Formula  Symmetry  System  Functional  Result
MnPdNiGa  I-4m2  -  DFT (r2SCAN)  unit-cell parameter a 3.924 Å; lattice constant c 6.925 Å; ρ 9.026 g/cm^3; ⟨d$_{NN}$⟩ 2.617 Å; shortest interatomic distance d$_{min}$ 2.617 Å
Sn$_3$Ge$_4$  R-3m  Ge-site Al (AlGe) (site 2 of 4), substitution level 1/24  DFT (r2SCAN)  unit-cell parameter a 4.290 Å; lattice constant c 73.83 Å; ⟨d⟩ from the doped site to its 4 NNs 2.645 Å; relative change in volume per atom 0.173 %
Bi$_4$Sb$_2$S$_2$Te$_7$  -  freestanding sheet  DFT (r2SCAN)  unit-cell parameter a 4.273 Å; cell length b 22.31 Å; thickness excluding van der Waals radii 7.484 Å
Cu  Fm-3m  As substituting for Cu, 1 in 27  DFT (r2SCAN)  unit-cell parameter a 3.597 Å; ⟨d⟩ from the doped site to its 12 NNs 2.574 Å; relative change in volume per atom 1.622 %
Rb2N3I  P4/mbm  Br substituting for I, 1 in 8  hybrid DFT (HSE06)  unit-cell parameter a 6.321 Å; lattice constant c 8.147 Å; ⟨d⟩ from the doped site to its 18 NNs 4.054 Å; relative change in volume per atom -0.985 %
TaSn$_4$S$_6$Se$_4$  P3m1  -  r2SCAN+D3(BJ)  unit-cell parameter a 3.664 Å; lattice constant c 30.32 Å
AgAlS$_2$  P3m1  Ag-site Na (NaAg), 11.1% Na doping  hybrid DFT (HSE06)  unit-cell parameter a 3.524 Å; lattice constant c 6.879 Å; ⟨d⟩ from the doped site to its 4 NNs 2.679 Å; relative change in volume per atom 0.582 %
CaIr$_2$Si  I4$_1$/amd  -  DFT (r2SCAN)  unit-cell parameter a 4.147 Å; lattice constant c 33.51 Å